Calculations on SnC₂O₄ (tin oxalate) (C2/c) with r²SCAN+rVV10 yield a formation energy per atom of -1.3 eV/atom.
Calculations on La₃Th₂Ti₂N₈ (I4mm) with r2SCAN yield a formation energy per atom of -1.7 eV/atom.
With HSE06+D3, we obtain for InNHF (P2₁) a formation energy per atom of -1.1 eV/atom.
With r²SCAN+rVV10, we obtain for Y2HfO4F2 (P-3m1) a formation energy per atom of -4.1 eV/atom.